DFT results

| compound | space group | case | functional | remark | result | experiment |
|---|---|---|---|---|---|---|
| zinc-blende AlP | F4̄3m | O_P, charge +1, O relaxed off the site, no free-carrier scattering | PBEsol (partly with r2SCAN force constants) + T-matrix and Boltzmann transport | the same calculation in r2SCAN missed its lab check on dopants that give free carriers; the defect's scattering is probably a little low | lattice thermal conductivity at 300 K (1e17 defects/cm³) 82.5 W/(m K); lattice thermal conductivity at 300 K (1e18 defects/cm³) 81.1 W/(m K); lattice thermal conductivity at 300 K (1e19 defects/cm³) 70.9 W/(m K); lattice thermal conductivity at 300 K (1e20 defects/cm³) 41.2 W/(m K); lattice thermal conductivity at 300 K (1e21 defects/cm³) 15.9 W/(m K) | - |
| adsorbate-free Ru(0001) | - | C atom (bonded to 3 H and Si; one of 3 alike) of intact adsorbed SiMe3(OEt), coverage 0.99 per nm² | r2SCAN+rVV10 | at best metastable, as a reacted form is lower | bond length C-H 1.09 Å; bond length C-Si 1.87 Å; height above the adsorbate-free surface's top heavy atom 5.2 Å | - |
| low-density amorphous structure of InGaZnO₄ at 5.24 grams per cubic centimetre | - | Zn atom (with a share of the trapped electrons; neighbours O at 1.90, 1.98 and 2.20 Å; nearest metal Ga at 2.51 Å; 1.75 Å from the defect) at an O vacancy (charge 0; the missing O was bonded to 1 Ga and 3 Zn; nearest metals Ga at 1.6 Å, Zn at 1.7 Å, Zn at 2.5 Å, Zn at 2.6 Å and Zn at 3.7 Å) | HSE06 on r2SCAN geometries | such values missed their lab check; a learned potential made the glass | quadrupole coupling C_Q of ⁶⁷Zn 27.6 MHz; field-gradient asymmetry η 0.53 | - |
| clean tungsten (110) surface | - | reaction Ru(EtCp)2 → Ru(EtCp)* + EtCp* (Ru(EtCp)2 = bis(ethylcyclopentadienyl)ruthenium) at a full inhibitor layer of acetic acid (bound by AcOH → C2H3O2* + ½ H2; 7.4 per nm²), 1.48 nm² cell, gas at 10 Pa | transition-state theory on optB88-vdW//r2SCAN+rVV10 | not checked against measurements; a surface atom is drawn up, over an unknown barrier; from a constrained structure, not a true saddle; its electronic state is in doubt; the inhibitors move aside, over an unknown barrier; with estimated vibrations | log10 of the rate constant of the reaction from the adsorbed state in s⁻¹ (250 °C) -81.2 | - |
| V2N | P-31m | Al migration by the interstitial mechanism | RPBE on r2SCAN geometries | not checked against measurements | migration barrier (within the (001) plane) 1.56 eV; migration barrier (in all three dimensions) 1.73 eV; solution energy at the highest saddle (against bulk Al) 6.65 eV | - |
| saturated GaAs(110) with one Ga–OH bond per topmost Ga and one As–H bond per topmost As | - | band of the As-H stretch of AsH bonded to three Ga (6 modes per cell), 1.4 nm² cell | rev-vdW-DF2 | - | mean length of the stretching bonds 1.521 Å | - |
| hydroxylated m-HfO₂(1̄11) with terminal and bridging OH coverages of 2.3 and 2.3 nm⁻² | - | O atom (bonded to H and C; accepting an H bond from O) of intact adsorbed hexafluoroacetylacetone (enol), coverage 0.76 per nm² | PBEsol ΔSCF on r2SCAN+rVV10 geometries | not checked against measurements; at best metastable, as a reacted form is lower; a bond of the surface opens | core-level O 1s binding-energy shift (relative to O bonded to H and C in gaseous Hhfac) -1.67 eV | - |
| saddle point for the gas-phase SiCl₄ + SiH(CH₃)₃ → SiHCl₃ + SiCl(CH₃)₃ ligand-exchange reaction | - | singlet path | ωB97X-D3(BJ) | - | Si-Cl distance (breaking bond) 2.36 Å; Si-Cl Mayer bond order (breaking bond) 0.65; Si-H distance (breaking bond) 1.78 Å; Si-H Mayer bond order (breaking bond) 0.32; Si-H distance (forming bond) 1.52 Å; Si-H Mayer bond order (forming bond) 0.61 | - |
| the reaction (EtCp)* → cyclo[C(CHCH3)CHCHCHCH]* + H* on Ir(111) | - | - | r2SCAN+rVV10//rev-vdW-DF2 | not checked against measurements | reaction energy (each species adsorbed separately) -0.69 eV | - |
| methylated amorphous SiO₂ as a model for SiOCH, with 2.8 Si–CH₃ nm⁻² and 1.4 OH nm⁻² | - | HfCl4 adsorbed on a full inhibitor layer of bis(dimethylamino)dimethylsilane (bound by SiMe2(NMe2)2 + H* → SiC4H12N* + C2H7N; 0.7 per nm²), 1.45 nm² cell | r2SCAN+rVV10 | one patch of a glass that a learned potential made; the slab may have a lower form | shortest distance from the molecule's Hf to the surface's H 3.30 Å; height of the precursor's Hf above the undisturbed layer's top heavy atom -0.8 Å; net Bader charge of the adsorbed molecule 0.01 e | - |
| amorphous In-Zn oxide (In:Zn = 5:1) | - | O atom (of a hydroxyl; neighbours In at 2.25 Å (which has 6 O), In at 2.25 Å (6 O), In at 2.45 Å (5 O); H at 0.987 Å; 0.99 Å from the defect) at an O vacancy holding two H (charge +2; as one H on metal and a hydroxyl; the missing O was bonded to 3 In; nearest metals In at 2.1 Å, In at 2.1 Å, In at 2.3 Å, In at 3.4 Å and In at 3.6 Å) | r2SCAN | not checked against measurements; a learned potential made the glass; includes a lasting rearrangement of the glass; without the cell's charged background, about 0.2 eV higher per unit of positive charge; with the core hole its sign may differ | initial-state O 1s binding-energy shift (relative to its element's mean in the defect-free film) 0.55 eV; initial-state O 1s binding-energy shift (relative to the same atom without the defect) 0.47 eV | - |
| anatase (TiO₂) | - | P_Ti | r2SCAN | - | Bader charge of the P atom (defect charge +1) 3.76 e | - |
| Cl-passivated Ge(110) | - | reaction SiH2(g) + Cl* → SiH2Cl* (insertion in a surface bond) at a surface Ge atom, 1.36 nm² cell | r2SCAN+rVV10 | includes the strain of a crowded layer | length of the new Si-Ge bond in the product 2.46 Å; length of the new Si-Cl bond in the product 2.04 Å | - |
| wurtzite ZnO doped with 25% Cd on the cation sites | - | stress-free, one quasi-random Zn36Cd12O48 cell | PBEsol | not checked against measurements; the gap is narrow, which makes responses unsure | electromechanical coupling kt² 8.3 % | - |
| bixbyite In₂O₃ | Ia3̄ | S_O, net spin 1 μB at charge +1 and 0 μB at charge 0 | r2SCAN | one charge is never the lowest (negative U) | mass-weighted displacement ΔQ between the charge states (+1/0) 2.90 amu^½ Å; largest displacement of an atom between the charge states (+1/0) 0.25 Å | - |
| fluorine-passivated β-Ga₂O₃(010) with 11.6 fluorine atoms per nm² | - | ligand transfer F* + GaCl3 → Cl* + GaFCl2, which hands Cl to a top Ga atom (originally bonded to 3 F and 2 O), 1.37 nm² cell | transition-state theory on RPBE//r2SCAN+rVV10 | r2SCAN+rVV10 missed its lab check on barriers; a higher saddle may lie on the way; a lower path may exist; the products lie above the transition state; the surface is metastable, as it has a lower form | log10 of the rate constant of crossing the barrier in s⁻¹ (from the adsorbed state, 150 °C) 3.4; log10 of the rate constant of crossing the barrier in s⁻¹ (from the adsorbed state, 250 °C) 5.3; log10 of the rate constant of crossing the barrier in s⁻¹ (from the adsorbed state, 350 °C) 6.5 | - |
| gaseous borazine⁺ | - | doublet, cation of: borazine | ωB97X-D3(BJ) | - | B-H bond length 1.183 Å; shortest B-N bond length 1.390 Å; longest B-N bond length 1.520 Å; shortest N-H bond length 1.013 Å; longest N-H bond length 1.022 Å | - |
| gas-phase reaction Al(CH3)3 + cyclo[OSiH2OSiH2OSiH2OSiH2] → Al(OSiH2OSiH2OSiH2OSiH2CH3)(CH3)2 | - | second reactant: a molecular model of a siloxane ring of four Si; surface modeled: silica | ωB97M-V//ωB97X-D3(BJ) | not checked against measurements | activation enthalpy at 298 K (from separated reactants, singlet path) 19.3 kJ/mol | - |
| gas-phase dissociation MeSO3H → CH3SO3 + H | - | parent molecule: methanesulfonic acid | ωB97M-V//ωB97X-D3(BJ) | not checked against measurements | bond dissociation energy at 0 K 4.61 eV | - |
| first transition state in the aqueous oxidation of the Si-H bond of Si(SiH3)3-H (a cluster model of silicon) by HO2⁻ | - | 3 further explicit waters, etchant at 1 mol/L, multistep oxidation; at this point: Si-O forms | ωB97M-V/SMD//B3LYP-D4 | - | Si-H Wiberg bond order (bond to the leaving group) 0.81; intrinsic atomic orbital charge on the central Si 0.13 e; intrinsic atomic orbital charge on the leaving H -0.23 e; Si-O Wiberg bond order (forming bond) 0.19 | - |
| interstitial carbon in the asymmetric Σ75 52.2° grain boundary (3 4̄ 0)/(2 1̄1 10) of body-centred cubic molybdenum | - | site ranked 2 of 140 from the most stable by a learned potential, 0.67 solute atoms per nm² | PBEsol + Landauer transport | the same calculation in r2SCAN missed its lab check on pure metals' clean boundaries | specific resistance added to the clean boundary's 0.015 fΩ m²; specific resistance 0.921 fΩ m²; mean electron reflection probability (incident from the (3 -4 0) grain) 53.2 %; mean electron reflection probability (incident from the (2 -11 10) grain) 52.5 %; Landauer conductance per area 0.5735 ×10¹⁵ S/m² | - |
| reaction [Fe(NH₂OH)₂(H₂O)₄]³⁺ + NH₂OH ⇌ [Fe(NH₂OH)₃(H₂O)₃]³⁺ + H₂O in aqueous solution | - | ligand, in any protonation state: hydroxylamine | r2SCAN-D4/SMD//B3LYP-D4 with no outer waters | the same calculation in ωB97M-V/SMD missed its lab check; the method's mean absolute error on like measurements is 8.8 log units | log10 of the binding constant at 25 °C 6.9 | - |
| wurtzite AlN co-doped with Ca (16.7% of cation sites) and Ti (16.7% of cation sites) | - | stress-free, one quasi-random Al32Ca8Ti8N48 cell | r2SCAN+rVV10 | - | effective coordination number of Al 3.9; mean bond length of Al 1.903 Å; effective coordination number of Ca 4.0; mean bond length of Ca 2.273 Å; effective coordination number of Ti 3.8; mean bond length of Ti 1.924 Å | - |
| elementary step CH₃C* + * → CH₂C* + H* on Rh(211) | - | - | harmonic transition-state theory on RPBE//rev-vdW-DF2 | - | log10 of the forward rate constant in s⁻¹ (200 °C) 5.1; log10 of the forward rate constant in s⁻¹ (300 °C) 6.4; log10 of the forward rate constant in s⁻¹ (400 °C) 7.3; log10 of the backward rate constant in s⁻¹ (300 °C, per site at unit coverages) 7.8 | - |
| rock salt GaN with compensating vacancies on 4.17% of the cation sites and compensating vacancies on 4.17% of the N sites | - | stress-free, Ga46N46 cell | r2SCAN+rVV10 | the same calculation in HSE06 missed its lab check | calculated band gap (counting any defect levels) 1.61 eV | - |
| diamond cubic Si | Fd3̄m | Mnᵢ, in its lowest form at each charge | r2SCAN | - | transition level above valence band (+2/+1) 0.03 eV; pressure coefficient of the transition level's height above the valence band (+2/+1) -21 meV/GPa; pressure coefficient of the transition level's depth below the conduction band (+2/+1) 3 meV/GPa | Si (Fd-3m): defect level above the valence band = 0.25 eV (for Mn, double donor +/++, interstitial) |
| the reaction Ti(CH3CH(CH2)CH3)F3* + H* → TiF3* + CH3CH(CH3)CH3* on Al-terminated γ-TiAl(110) | - | - | r2SCAN+rVV10//rev-vdW-DF2 | the same calculation in rev-vdW-DF2 missed its lab check; a much lower path may exist; the slab's lower magnetic state isn't used | activation barrier from the separately adsorbed reactants 1.35 eV | - |
| β-Si3N4(0001) with 6.0 NH2 and 6.0 NH per nm² | - | band of the symmetric N-H stretch of hydrogen-bonded NH2 bonded to two Si (one mode per cell) at the reacting site after the step N-MoF5* + NH3 → N-MoF4(NH2)* + HF (earlier: MoF6 binds at N-H and loses F as HF; one surface proton had also moved), 1.5 nm² cell | rev-vdW-DF2 | such values missed their lab check in r2SCAN+rVV10; the product may have lower forms | harmonic wavenumber 2915 cm-1 | - |
| the aqueous cleavage of the Zr-O bond of Zr(OH)3-OZr(OH)3 (a cluster model of ZrO2) by HF with H3O⁺ | - | 3 further explicit waters, etchant at 1 mol/L, its parts already together, a path on which the metal first binds the new group | r2SCAN-D4/SMD//B3LYP-D4 | this method missed its lab check; the metal has fewer neighbors than in many solids, so may react far more easily than its film; the metal may hold too few waters; ωB97M-V's barriers on metals are below measured ones; forms with a further bridge, which can be much lower, were left out | Gibbs energy barrier at 25 °C (largest rise from the reactants or any minimum reached first) 44.7 kJ/mol; log10 of the Eyring rate per bond in s⁻¹ (25 °C, 1 mol/L of preassociated etchant) 5.0 | - |
| initially bare α-Al2O3(0001), after adsorbing 0.7 HCl per nm² | - | 1.37 nm² cell | r2SCAN+rVV10 | - | mean Bader charge (added H bonded to 1 O) 0.62 e; mean H-O bond length (added H bonded to 1 O) 0.970 Å | - |
| h-BN monolayer, free-standing, with a 21.8° tilt grain boundary of 5- and 7-membered rings with like-atom B-B bonds, and one Cu atom | - | where it lands from below | r2SCAN+rVV10 | this method missed its lab check | height above the sheet's mid-plane -1.94 Å | - |
| second transition state in the aqueous cleavage of the Si-Si bond of Si(SiH3)(PH2)(OH)-SiH3 (a cluster model of silicon with phosphorus) by OH⁻ | - | 3 further explicit waters, etchant at 1 mol/L, associative path; at this point: Si-Si breaks | ωB97M-V/SMD//B3LYP-D4 | - | Si-Si Wiberg bond order (bond to the leaving group) 0.26; intrinsic atomic orbital charge on the central Si 1.10 e; intrinsic atomic orbital charge on the leaving Si -0.21 e | - |